DFT results

SrHgSn (P63mc) was studied in r2SCAN, where its energy width of the hyperbolic regime equals 0.00 eV, its C*ab equals 5, its CIE L* equals 85, its colour coordinate a* equals -2, its b* component in CIE L*a*b* color space equals 5 and its minimum plasma frequency over polarization directions equals 1.16 eV.

Ca4Ga3Si5 (P-6m2, No. 187) was studied in r2SCAN, for the best-conducting or the mean polarisation (remark: above a zero of ε1 at 1.79 eV that is too damped to count), where its ħω_p of the lowest plasmon (most conductive polarisation or polarisation average) equals 14.12 eV.

BaGeSiF (P4/nmm, No. 129) was studied in r2SCAN+rVV10, where its minimum plasma frequency over polarization directions equals 0.20 eV, its α_sol (flat surface) equals 51 %, its plasmonic quality factor −ε1/ε2 at 633 nm equals 0.00 and its optical reflectivity at a wavelength of 633 nm equals 44 %.

Within PBEsol, SrZrV2O8 (I-4, No. 82) (temperature: 300) is found to have a lattice thermal conductivity along the most conductive direction at 300 K from the Boltzmann transport equation with PBEsol of 2.70 W m⁻¹ K⁻¹, a PBEsol Boltzmann-transport lattice thermal conductivity κl along the lowest-κ direction at 300 K of 1.97 W m⁻¹ K⁻¹, a lattice thermal conductivity anisotropy κ_max/κ_min at 300 K (PBEsol, BTE) of 1.37, a PBEsol-BTE mean phonon thermal conductivity at 300 K neglecting phonon-isotope scattering of 2.46 W m⁻¹ K⁻¹, a mean phonon linewidth-to-frequency ratio at 300 K in PBEsol of 4.0 % and a MFP above which phonons contribute half of κL at 300 K from the Boltzmann transport equation with PBEsol of 9.6 nm.

GaAl3O6 (R3) was studied in HSE06, where its E_form equals -2.84 eV atom⁻¹.

Within r2SCAN+U, Ac2CoFeO6 (C2/m, No. 12) is found to have a ρ_calc of 9.13 g/cm³ and an energy above the convex hull of competing phases of -6 meV/atom.

1T-ZrS2 was studied in r2SCAN, where its electronic dielectric constant equals 7.53, its minimum optical phonon frequency at q = 0 equals 158 cm^-1, its maximum zone-center phonon frequency with LO-TO splitting equals 347 cm^-1 and its mean infrared-active phonon frequency equals 159 cm^-1. As measured, it has an electronic permittivity of 9.23 (in the basal plane, infrared reflectivity).

Within r2SCAN, RaPt2O4 (P-1, No. 2) (remark: the magnetic order is undecided) is found to have a total magnetic moment per atom of 0.04 Bohr magnetons per atom.

Within r2SCAN, Zn4BAsO4 (I-4) is found to have an E_form of -1.34 eV atom⁻¹.

Ba2MgMoO6 (Fm-3m, No. 225) was studied in r2SCAN, where its r2SCAN electronic dielectric constant equals 4.54.

LuYCu2S4 (P3m1) was studied in HSE06, where its calculated energy gap equals 2.31 eV.

half-Heusler HfIrAs was studied in r2SCAN+rVV10, where its ρ_calc equals 13.17 g/cm³, its energy above the convex hull of competing phases equals -22 meV/atom and its cohesion energy equals 6.77 eV atom⁻¹.